| formula | space group | case | functional | remark | result | experiment |
|---|---|---|---|---|---|---|
| orthorhombic CeY2H6 | Immm | - | DFT-r2SCAN | - | formation energy per atom -0.75 eV atom⁻¹ | - |
| Fe5Pd | P4/nmm | - | DFT-r2SCAN | - | magnetic moment per atom 2.32 μB/atom | - |
| tetragonal barium sulphate | I-42m | - | DFT-r2SCAN | - | formation energy per atom -2.40 eV atom⁻¹ | BaSO4 (barite, Pnma): formation enthalpy -1473 kJ/mol (298 K) |
| orthorhombic yttrium monoaluminate | Cmcm | - | DFT-HSE06 | - | calculated electronic band gap 4.58 eV | - |
| orthorhombic ScFeAl | Imma | double counting: fixed, bands: r2scan, kelvin: 600 | r2SCAN+DMFT at 600 K with a fixed double counting, paramagnetic | - | energy gap from paramagnetic DMFT 0.0 eV; maximum persistent local moment μ_loc (one Cartesian component, paramagnetic DMFT) 1.10 Bohr magnetons; largest instantaneous local magnetic moment along one axis from DMFT 2.01 Bohr magnetons | - |
| orthorhombic CoRhBi2 | Pmm2 | - | r2SCAN+rVV10 | - | energy above the convex hull of competing phases 345 meV atom⁻¹; DOS(E_F) 0.67 per eV per atom | - |
| trigonal V3Mn2Co | P-3m1 | - | DFT-r2SCAN | - | formation energy per atom -0.14 eV atom⁻¹ | - |
| monoclinic NaMnMoO4F | C2/c | - | r2SCAN+U | - | density 3.58 g/cm3; energy above the convex hull of competing phases 7 meV atom⁻¹ | - |
| monoclinic NaCuVF7 | C2/c | transition: Néel | HSE06 fit to orders | - | Néel temperature in the mean-field approximation from a fit to HSE06 energies of magnetic configurations 53 K; paramagnetic Curie temperature θ_p by energy-mapping analysis with HSE06 -38 K; magnon bandwidth W from a fit to HSE06 energies of magnetic configurations 29 meV; spin-wave velocity (HSE06, total-energy mapping) 3.2 km/s | - |
| TaSbO5 | P-1 | no spin | r2SCAN+rVV10 | - | cell volume per atom 11.7 Å³ per atom | - |
| monoclinic CuZn3O3 | Pm | - | DFT-r2SCAN | - | density 6.17 g/cm3; energy above the convex hull of competing phases 52 meV atom⁻¹; atomization energy per atom 3.76 eV atom⁻¹; DOS(E_F) 0.05 per eV per atom | - |
| BaCrVOS2 | Imma | - | DFT-r2SCAN | - | formation energy per atom -1.82 eV atom⁻¹ | - |
| triclinic U3N5 | P-1 | - | DFT-r2SCAN | the magnetic order is undecided | magnetic moment per atom 0.38 μB/atom | - |
| rhombohedral LaTi15O24 | R-3 | - | r2SCAN+U | - | bulk modulus K 185 GPa | - |
| trigonal Ti3Ta2N4 | P-3m1 | - | DFT-r2SCAN | - | modulus of elasticity in shear 154 GPa; modulus of elasticity 393 GPa | - |
| monoclinic molybdenum tetrasulfide | Pm | - | r2SCAN+rVV10 | - | density 3.17 g/cm3; energy above the convex hull of competing phases 26 meV atom⁻¹; atomization energy per atom 4.23 eV atom⁻¹ | - |
| barium monoferrite (BaFe2S4) | - | - | DFT-r2SCAN | - | calculated electronic band gap 1.25 eV | - |
| Cs4(OCN)Cl3 | I4mm | (110) surface | DFT-r2SCAN | - | surface energy σ 0.20 J m-2 | - |
| triclinic HfC2O5 | P-1 | - | r2SCAN+rVV10 | - | density 4.79 g/cm3; energy above the convex hull of competing phases 103 meV atom⁻¹; atomization energy per atom 6.67 eV atom⁻¹; DOS(E_F) 0.01 per eV per atom | - |
| V2AlAs3 | P21 | - | r2SCAN+rVV10 | - | density 5.41 g/cm3; energy above the convex hull of competing phases 88 meV atom⁻¹; atomization energy per atom 4.36 eV atom⁻¹; DOS(E_F) 0.22 per eV per atom | - |
| Ga9As8N | P1 | - | DFT-r2SCAN | - | formation energy per atom -0.39 eV atom⁻¹ | - |
| orthorhombic SrCaNd2Co4 | Pmm2 | - | DFT-r2SCAN | - | cell volume per atom 24.1 Å³ per atom | - |
| trigonal ThAg2P2 | P-3m1 | - | DFT-r2SCAN | - | modulus of elasticity in shear 45 GPa; modulus of elasticity 117 GPa | - |
| tetragonal SrMn2Co2Al2Sn2 | P4mm | - | DFT-r2SCAN | - | formation energy per atom -0.25 eV atom⁻¹ | - |
| tetragonal ScC3Bi4 | P4/mmm | - | r2SCAN+rVV10 | - | cell volume per atom 26.4 Å³ per atom | - |
| 1T-PtSe2 | P-3m1 | - | r2SCAN+rVV10 | - | magnetic moment per atom 0.00 μB/atom | - |
| hexagonal Ba3O2(O2) | P63/mmc | - | DFT-r2SCAN | - | magnetic moment per atom 0.00 μB/atom | - |
| Ni3NbO6 | P21/c | - | r2SCAN+U | - | formation energy per atom -1.76 eV atom⁻¹ | - |
| tetragonal Hf4NbC4 | I4/m | - | DFT-r2SCAN | - | cell volume per atom 13.6 Å³ per atom | - |
| orthorhombic Ca2SnSiTe6 | Pnma | - | DFT-r2SCAN | - | cell volume per atom 38.2 Å³ per atom | - |
| monoclinic Ca3TiO5 | P21 | non-spin-polarized | DFT-r2SCAN | - | density 3.44 g/cm3; atomization energy per atom 6.04 eV atom⁻¹ | - |
| monoclinic MgGeO2(OH)2 | P21 | - | HSE06+D3 | - | calculated electronic band gap 5.41 eV | - |